Simulation summary

With r²SCAN+rVV10, we obtain for the reaction HfCl4 → HfCl3* + Cl* at a full inhibitor layer of 1-octanethiol (bound by OctSH → C8H17S* + ½ H2; 6.1 per nm²), less one molecule per cell, on clean W(110) (1.48 nm² cell) (remark: not checked against measurements; the inhibitors move aside, over an unknown barrier) a reaction energy (from the separated reactants to the adsorbed products) of -0.49 eV. Calculations on the reaction O-H* + HfCp(NMe2)3 → O-Hf(NMe2)3* + CpH (HfCp(NMe2)3 = (cyclopentadienyl)tris(dimethylamido)hafnium) on hydroxylated m-HfO2(-111) (2.3 terminal OH/nm², 2.3 bridging OH/nm²) (1.31 nm² cell) with HSE06-D3(BJ)//r²SCAN+rVV10 (remark: not checked against measurements; the gaseous product is hardly bound there) yield a reaction energy (from the separated reactants to the adsorbed products) of -1.72 eV. Calculations on the reaction Mo(CO)6 → Mo(CO)5* + CO on Si(110), with one H on each top Si atom (1.25 nm² cell) with HSE06-D3(BJ)//r²SCAN+rVV10 (remark: not checked against measurements) yield a reaction energy (from the separated reactants to the adsorbed products) of 0.25 eV, a reaction energy (from the separated reactants to the separated products) of 0.38 eV and a desorption energy of the gaseous product of 0.13 eV. With rev-vdW-DF2//r²SCAN+rVV10, we obtain for the reaction RuO4 → RuO3* + O* at a full inhibitor layer of diethyl sulfide (bound by Et2S → C2H5S* + C2H5*; 2.5 per nm²), less one molecule per cell, on bare Ru(0001) (1.57 nm² cell) (remark: not checked against measurements; the inhibitors move aside, over an unknown barrier) a reaction energy (from the separated reactants to the adsorbed products) of -4.19 eV. With HSE06-D3(BJ)//r²SCAN+rVV10, we obtain for the reaction O-H* + Si(nPr)(OMe)3 → O-Si(nPr)(OMe)2* + MeOH (Si(nPr)(OMe)3 = trimethoxy(propyl)silane) on wz-CoO(0001) with 5.7 bridging OH nm⁻², as a model of the native oxide on cobalt (1.40 nm² cell) (remark: not checked against measurements) a reaction energy (from the separated reactants to the adsorbed products) of -1.58 eV, a reaction energy (from the separated reactants to the separated products) of -0.93 eV and a desorption energy of the gaseous product of 0.65 eV. With RPBE//r²SCAN+rVV10, we obtain for the reaction C8H18O3P* → C8H17* + HO3P* at a full inhibitor layer of octylphosphonic acid (bound by OctPO3H2 → PC8H18O3* + ½ H2; 5.4 per nm²) on clean Cu(111) (1.48 nm² cell) (remark: r2SCAN+rVV10 missed its lab check on layers' densities and losses; other bonds change too; the products may lie far above their lowest places) a reaction energy (to the adsorbed products) of 2.38 eV. With optB88-vdW//r²SCAN+rVV10, we obtain for the reaction C5H13O2Si* + H* → C3H8 + C2H6O2Si* at a full inhibitor layer of trimethoxy(propyl)silane (bound by Si(nPr)(OMe)3 + H* → SiC5H13O2* + CH4O; 2.0 per nm²) on amorphous WO3, OH coverage 4.1 nm⁻² (native WOx model) (1.46 nm² cell) (remark: r2SCAN+rVV10 missed its lab check on layers' densities and losses; a structure isn't fully relaxed; one patch of a glass that a learned potential made) a reaction energy (to the separated products) of 1.87 eV and a desorption energy of the gaseous product of 0.31 eV. With rev-vdW-DF2//r²SCAN+rVV10, we obtain for the reaction HfCp(NMe2)3 → Hf(C5H5)(NMe2)2* + NMe2* (HfCp(NMe2)3 = (cyclopentadienyl)tris(dimethylamido)hafnium) on Mo(110) with a (2×1) overlayer of 0.5 ML O in threefold hollow sites (1.12 nm² cell) (remark: not checked against measurements) a reaction energy (from the separated reactants to the adsorbed products, with the surface annealed) of -2.22 eV.